Task: estimate the RPBE ΔSCF on r2SCAN+rVV10 geometries result for a C atom (bonded to H, 2 C and Co; one of 5 alike) of intact adsorbed CoCp(CO)2 on (111)-oriented CoSi₂ with a bare surface ending in the atomic planes Si, Co, Si (coverage 0.91 per nm²) (remark: its lab check passed, but had no case like this; partly dissociated, with a bond stretched by over 18%).
Answer: core-level C 1s binding energy (from the Fermi level, calibrated to one measured line) 284.62 eV

Task: estimate the PBEsol ΔSCF on r2SCAN+rVV10 geometries result for a C atom (bonded to 2 O and C, and to Mo of the surface) of intact adsorbed CF3COOH on uncovered (110) face of molybdenum (coverage 0.89 per nm²) (remark: its lab check passed, but had no case like this).
Answer: core-level C 1s binding energy (from the Fermi level, calibrated to one measured line) 286.75 eV

Task: estimate the r2SCAN ΔSCF on r2SCAN+rVV10 geometries result for a C atom (in C3H9Si; bonded to 3 H and Si; one of 3 alike) of the adsorbed product of the step O-H* + SiMe3(NMe2) → O-SiMe3* + HNMe2 on hydroxylated rutile SnO2(110), with 4.7 terminal OH and 4.7 bridging OH per nm² (coverage 0.78 per nm²) (remark: its lab check passed, but had no case like this; the product may have lower forms).
Answer: core-level C 1s binding energy (from the vacuum level of the adsorbate-free surface, calibrated to one measured line) 288.92 eV

Task: estimate the HSE06 ΔSCF on r2SCAN+rVV10 geometries result for a C atom (in C5H8O2; bonded to H and 2 C) of reacted acetylacetone (enol) (turned into C6H11O2 (with CH3 from the slab, on Si)) on α-cristobalite SiO₂(101) slab terminated by 2.4 Me3SiO and 2.4 OH groups per nm² of surface (coverage 0.61 per nm²) (remark: its lab check passed, but had no case like this; one of several forms of this termination; other products may be lower).
Answer: core-level C 1s binding energy (from the vacuum level of the adsorbate-free surface, calibrated to one measured line) 288.43 eV

Task: estimate the PBEsol ΔSCF on r2SCAN+rVV10 geometries result for a C atom (bonded to 3 H and C; one of 6 alike) of gaseous bis(tert-butylimido)bis(dimethylamido)molybdenum (Mo(NtBu)2(NMe2)2) (isolated molecule) (remark: its lab check passed, but lacked some of these elements).
Answer: core-level C 1s binding energy (from the vacuum level, calibrated to one measured line) 289.91 eV and core-level C 1s binding-energy shift (relative to C bonded to 4 H in gaseous CH4) -0.93 eV

Q: What does RPBE ΔSCF on r2SCAN+rVV10 geometries give for a C atom (bonded to 3 H and C) of intact adsorbed acetic acid on distorted cubic TaN(100) without adsorbates (coverage 0.65 per nm²) (remark: its lab check passed, but had no case like this; the thin slab distorts; the surface is metastable, as it has a lower form; the slab is probably too thin, so it may be 0.4 eV off; at best metastable, as a reacted form is lower)?
A: The core-level C 1s binding energy (from the Fermi level, calibrated to one measured line) is 285.86 eV.

Task: estimate the r2SCAN ΔSCF on r2SCAN+rVV10 geometries result for a C atom (in C6H16HfN2; bonded to 3 H and C; one of 2 alike) of the adsorbed product of the step N-H* + N-Hf(NEtMe)3* → (N)2Hf(NEtMe)2* + HNEtMe (earlier: Hf(NEtMe)4 binds at N-H and loses NEtMe as HNEtMe) on β-Si₃N₄(0001) surface with 6.0 NH₂ and 6.0 NH groups per nm² (coverage 0.67 per nm²) (remark: its lab check passed, but had no case like this; the product may have lower forms).
Answer: core-level C 1s binding energy (from the vacuum level of the adsorbate-free surface, calibrated to one measured line) 288.90 eV

Q: What does r2SCAN ΔSCF on r2SCAN+rVV10 geometries give for a C atom (in C6H5S; bonded to H and 2 C, and to W of the surface; C-C 1.44 Å, C-surface W 2.53 Å; one of 2 alike) of reacted PhSH (split into C6H5S (on W) and H (on W)) on uncovered (110) face of tungsten (coverage 0.88 per nm²) (remark: its lab check passed, but had no case like this; other products may be lower)?
A: The core-level C 1s binding energy (from the Fermi level, calibrated to one measured line) is 284.79 eV.

Q: What does PBEsol ΔSCF on r2SCAN+rVV10 geometries give for a C atom (bonded to 2 O and C, and to O of the surface) of intact adsorbed acetic acid on pristine (1̄11) facet of m-HfO₂ (coverage 0.76 per nm²) (remark: its lab check passed, but had no case like this; at best metastable, as a reacted form is lower)?
A: The core-level C 1s binding energy (from the vacuum level of the adsorbate-free surface, calibrated to one measured line) is 294.29 eV.

Task: estimate the r2SCAN ΔSCF on r2SCAN+rVV10 geometries result for a C atom (bonded to 2 H, N and C; one of 4 alike) of intact adsorbed Zr(NEtMe)4 on hydroxylated α-Al₂O₃(0001) surface with 15.3 bridging OH groups per nm² (coverage 0.73 per nm²) (remark: its lab check passed, but had no case like this).
Answer: core-level C 1s binding energy (from the vacuum level of the adsorbate-free surface, calibrated to one measured line) 289.77 eV

Q: What does r2SCAN ΔSCF on r2SCAN+rVV10 geometries give for a C atom (bonded to 2 H, O and C; one of 4 alike) of gaseous tetraethoxotitanium (Ti(OEt)4) (isolated molecule)?
A: The core-level C 1s binding energy (from the vacuum level, calibrated to one measured line) is 291.83 eV, the core-level C 1s binding-energy shift (relative to C bonded to 4 H in gaseous CH4) is 0.99 eV, the initial-state part of the C 1s shift (relative to C bonded to 4 H in gaseous CH4) is 1.89 eV and the final-state (screening) part of the C 1s shift (relative to C bonded to 4 H in gaseous CH4) is -0.90 eV.

Q: What does r2SCAN ΔSCF on r2SCAN+rVV10 geometries give for a C atom (bonded to 2 C and O) of intact adsorbed hexafluoroacetylacetone (enol) on clean p(2×2)-reconstructed Si₀.₅Ge₀.₅(100) surface with asymmetric dimers (coverage 0.82 per nm²) (remark: its lab check passed, but had no case like this; one random arrangement of the alloy; less sure, as electrons probably drifted into a level that the hole pulls down)?
A: The core-level C 1s binding energy (from the vacuum level of the adsorbate-free surface, calibrated to one measured line) is 291.50 eV.

Task: estimate the PBEsol ΔSCF on r2SCAN+rVV10 geometries result for a C atom (in C6H5S; bonded to 2 C and S) of reacted PhSH (split into C6H5S (on Zr) and H (on O)) on hydroxylated m-ZrO₂(1̄11) at a bridging OH coverage of 4.5 nm⁻² (coverage 0.75 per nm²) (remark: its lab check passed, but had no case like this; other products may be lower).
Answer: core-level C 1s binding energy (from the vacuum level of the adsorbate-free surface, calibrated to one measured line) 289.60 eV

Q: What does RPBE ΔSCF on r2SCAN+rVV10 geometries give for a C atom (bonded to 2 H and 2 C; one of 2 alike) of intact adsorbed 3-hexyne on (0001) surface of ruthenium with every fcc hollow occupied by one hydrogen atom (coverage 0.99 per nm²) (remark: its lab check passed, but had no case like this; at best metastable, as a reacted form is lower; a bond of the surface opens)?
A: The core-level C 1s binding energy (from the Fermi level, calibrated to one measured line) is 284.51 eV.

Task: estimate the r2SCAN ΔSCF on r2SCAN+rVV10 geometries result for a C atom (in C2H6Al; bonded to 3 H and Al; one of 2 alike) of the adsorbed product of the step N-H* + AlMe3 → N-AlMe2* + CH4 on AlN(101̄0) with one NH₂ adsorbed at each top-layer Al site and one H at each top-layer N site (coverage 1.08 per nm²) (remark: its lab check passed, but had no case like this; the product may have lower forms).
Answer: core-level C 1s binding energy (from the vacuum level of the adsorbate-free surface, calibrated to one measured line) 287.75 eV

Q: What does PBEsol ΔSCF on r2SCAN+rVV10 geometries give for a C atom (bonded to 2 H and C) of gaseous 2,4-dimethyl-1,3-pentadiene (Hdmpd) (isolated molecule)?
A: The core-level C 1s binding energy (from the vacuum level, calibrated to one measured line) is 289.47 eV and the core-level C 1s binding-energy shift (relative to C bonded to 4 H in gaseous CH4) is -1.37 eV.

Task: estimate the r2SCAN ΔSCF on r2SCAN+rVV10 geometries result for a C atom (in C4H10AlO; bonded to 3 H and Al) of reacted AlMe2(OiPr) (split into C4H10AlO (on Al and Ru) and CH3 (on Ru)) on bare RuAl(110) (coverage 1.00 per nm²) (remark: its lab check passed, but had no case like this; other products may be lower; the hole is probably overscreened in this small cell).
Answer: core-level C 1s binding energy (from the Fermi level, calibrated to one measured line) 283.61 eV

Task: estimate the r2SCAN ΔSCF on r2SCAN+rVV10 geometries result for a C atom (in C6H18N3Zr; bonded to 3 H and N; one of 6 alike) of the adsorbed product of the step O-H* + Zr(NMe2)4 → O-Zr(NMe2)3* + HNMe2 on hydroxylated wurtzite ZnO(0001), with 5.6 bridging OH per nm² (coverage 0.92 per nm²) (remark: its lab check passed, but had no case like this; the slab has an unscreened polarization field; the slab's own field lowers the top's lines by roughly 0.2 eV against the substrate's; the product may have lower forms).
Answer: core-level C 1s binding energy (from the vacuum level of the adsorbate-free surface, calibrated to one measured line) 288.64 eV

Q: What does r2SCAN ΔSCF on r2SCAN+rVV10 geometries give for a C atom (bonded to 3 H and N; one of 8 alike) of intact adsorbed Ti(NMe2)4 on clean MgO(100) surface (coverage 0.71 per nm²) (remark: its lab check passed, but had no case like this)?
A: The core-level C 1s binding energy (from the vacuum level of the adsorbate-free surface, calibrated to one measured line) is 290.12 eV.

Task: estimate the r2SCAN ΔSCF on r2SCAN+rVV10 geometries result for a C atom (bonded to H, 2 C and Pt; one of 3 alike) of intact adsorbed Pt(MeCp)Me3 on Ir(111), with a quarter layer of O in fcc hollows (2×2) (coverage 0.98 per nm²) (remark: its lab check passed, but had no case like this).
Answer: core-level C 1s binding energy (from the Fermi level, calibrated to one measured line) 284.46 eV

Task: estimate the HSE06 ΔSCF on r2SCAN+rVV10 geometries result for a C atom (bonded to 2 H, N and C; one of 4 alike) of gaseous bis(diethylamino)silane (SiH2(NEt2)2) (isolated molecule).
Answer: core-level C 1s binding energy (from the vacuum level, calibrated to one measured line) 291.18 eV and core-level C 1s binding-energy shift (relative to C bonded to 4 H in gaseous CH4) 0.34 eV

Task: estimate the PBEsol ΔSCF on r2SCAN+rVV10 geometries result for a C atom (in C4H10AlO; bonded to 3 H and Al) of reacted AlMe2(OiPr) (split into C4H10AlO (on Rh) and CH3 (on Rh)) on uncovered (111) face of rhodium (coverage 1.01 per nm²) (remark: its lab check passed, but had no case like this; other products may be lower).
Answer: core-level C 1s binding energy (from the Fermi level, calibrated to one measured line) 283.38 eV

Q: What does PBEsol ΔSCF on r2SCAN+rVV10 geometries give for a C atom (bonded to H, 2 C and Sc; C-C 1.41 Å, C-Sc 2.67 Å; one of 6 alike) of gaseous tris(methylcyclopentadienyl)scandium (Sc(MeCp)3) (isolated molecule) (remark: its lab check passed, but lacked some of these elements)?
A: The core-level C 1s binding energy (from the vacuum level, calibrated to one measured line) is 289.31 eV and the core-level C 1s binding-energy shift (relative to C bonded to 4 H in gaseous CH4) is -1.53 eV.

Q: What does HSE06 ΔSCF on r2SCAN+rVV10 geometries give for a C atom (bonded to 3 H and C; one of 4 alike) of gaseous neopentane (isolated molecule)?
A: The core-level C 1s binding energy (from the vacuum level, calibrated to one measured line) is 290.29 eV and the core-level C 1s binding-energy shift (relative to C bonded to 4 H in gaseous CH4) is -0.55 eV.

Task: estimate the r2SCAN ΔSCF on r2SCAN+rVV10 geometries result for a C atom (bonded to 3 H and C; C-C 1.51 Å) of gaseous N,N'-dimethyl-2,4-pentanediimine (enamine) (Hnacnac) (isolated molecule).
Answer: core-level C 1s binding energy (from the vacuum level, calibrated to one measured line) 290.25 eV, core-level C 1s binding-energy shift (relative to C bonded to 4 H in gaseous CH4) -0.59 eV, initial-state part of the C 1s shift (relative to C bonded to 4 H in gaseous CH4) 0.24 eV and final-state (screening) part of the C 1s shift (relative to C bonded to 4 H in gaseous CH4) -0.83 eV

Q: What does r2SCAN ΔSCF on r2SCAN+rVV10 geometries give for a C atom (in CH3; bonded to 3 H, and to Si of the surface) of reacted AlMe3 (split into C2H6Al (on Ni and Si) and CH3 (on Si)) on bare NiSi(010), in the setting Pnma, whose b is the shortest axis (coverage 0.89 per nm²) (remark: its lab check passed, but had no case like this; the thin slab distorts; the surface is metastable, as it has a lower form; other products may be lower)?
A: The core-level C 1s binding energy (from the Fermi level, calibrated to one measured line) is 283.53 eV.

Task: estimate the PBEsol ΔSCF on r2SCAN+rVV10 geometries result for a C atom (in C9H24HfN3; bonded to 3 H and C; one of 3 alike) of the adsorbed product of the step Ge-H* + Hf(NEtMe)4 → Ge-Hf(NEtMe)3* + HNEtMe on germanium (100) surface in the 2×1 reconstruction with one hydrogen atom bonded to each dimer atom (coverage 0.78 per nm²) (remark: its lab check passed, but had no case like this; the product may have lower forms).
Answer: core-level C 1s binding energy (from the vacuum level of the adsorbate-free surface, calibrated to one measured line) 289.93 eV

Q: What does PBEsol ΔSCF on r2SCAN+rVV10 geometries give for a C atom (in C10H14IrO4; bonded to H and 2 C; one of 2 alike) of the adsorbed product of the step Si-H* + Ir(acac)3 → Si-Ir(acac)2* + Hacac on silicon (100) surface in the 2×1 reconstruction with one hydrogen atom bonded to each dimer atom (coverage 0.85 per nm²) (remark: its lab check passed, but had no case like this; the product may have lower forms)?
A: The core-level C 1s binding energy (from the vacuum level of the adsorbate-free surface, calibrated to one measured line) is 289.10 eV.

Task: estimate the PBEsol ΔSCF on r2SCAN+rVV10 geometries result for a C atom (bonded to 3 H and N; one of 2 alike) of intact adsorbed HNMe2 on uncovered (111) face of copper (coverage 1.14 per nm²) (remark: its lab check passed, but had no case like this).
Answer: core-level C 1s binding energy (from the Fermi level, calibrated to one measured line) 285.70 eV

Task: estimate the r2SCAN ΔSCF on r2SCAN+rVV10 geometries result for a C atom (bonded to H, 2 C and Mg; one of 10 alike) of gaseous bis(cyclopentadienyl)magnesium (MgCp2) (isolated molecule) (remark: its lab check passed, but lacked some of these elements).
Answer: core-level C 1s binding energy (from the vacuum level, calibrated to one measured line) 289.97 eV, core-level C 1s binding-energy shift (relative to C bonded to 4 H in gaseous CH4) -0.87 eV, initial-state part of the C 1s shift (relative to C bonded to 4 H in gaseous CH4) 0.53 eV and final-state (screening) part of the C 1s shift (relative to C bonded to 4 H in gaseous CH4) -1.40 eV

Task: estimate the PBEsol ΔSCF on r2SCAN+rVV10 geometries result for a C atom (in C2H5; bonded to 3 H and C, and to Co of the surface) of reacted EtI (split into C2H5 (on Co) and I (on Co)) on uncovered (0001) face of cobalt (coverage 1.19 per nm²) (remark: its lab check passed, but had no case like this; other products may be lower).
Answer: core-level C 1s binding energy (from the Fermi level, calibrated to one measured line) 284.68 eV

Task: estimate the PBEsol ΔSCF on r2SCAN+rVV10 geometries result for a C atom (bonded to 3 H and C) of intact adsorbed acetic acid on clean NiAl(110) surface (coverage 1.08 per nm²) (remark: its lab check passed, but had no case like this; at best metastable, as a reacted form is lower; the hole is probably overscreened in this small cell; a charge-transfer final state, so the main line may lie higher).
Answer: core-level C 1s binding energy (from the Fermi level, calibrated to one measured line) 286.31 eV